FePSe (P2<sub>1</sub>/c), temperature: 300; r2SCAN; mean free path above which phonons carry half of the heat at room temperature (Boltzmann transport, r²SCAN) 86.9 nm